Simulation summary

crystal	space group	case	functional	remark	direction-averaged hole mass m$_{h}$ (harmonic mean) [m₀]
Cd$_{2}$Ba$_{2}$AsSbF$_{2}$	P4mm, No. 99	-	optB88-vdW	-	0.332
Al$_{4}$GaP$_{5}$	I$\bar{4}$m2, No. 119	-	vdW-DF-C09	-	0.314
KAlSnPbO6	R3	-	SCAN	doubtful	3.554
Sr2TaNbN2O4	P4cc	at 5 GPa	r²SCAN+rVV10	doubtful	0.502
Zn$_{2}$SO$_{4}$	P2/c, No. 13	-	rev-vdW-DF2	-	0.663
AlIn$_{6}$N$_{7}$	I4/mmm, No. 139	-	DFT-r2SCAN	doubtful	0.696
CAuClSe	Cmcm, No. 63	(010) in-plane biaxial strain of -0.5%	r²SCAN+rVV10	-	1.189
Hg$_{3}$SnS$_{4}$	P$\bar{4}$3m, No. 215	(001) in-plane biaxial strain of -1%	DFT (LDA)	doubtful: the gap is so narrow that the bands may be inverted	0.943